[Sc(C10H12N2O8)(H2O)]⁻ anion in water, distorted pentagonal bipyramidal, singlet, ligand bound by 2 amine N and 4 carboxyl O; ligand, in any protonation state: ethylenediaminetetraacetate; ωB97M-V/SMD//B3LYP-D4 with no outer waters; IAO partial charge of Sc: 1.30 e; intrinsic atomic orbital charge on the ethylenediaminetetraacetate ligand: -2.49 e; IAO charge on the water ligand: 0.19 e; most positive IAO partial charge among the hydrogen atoms: 0.434 e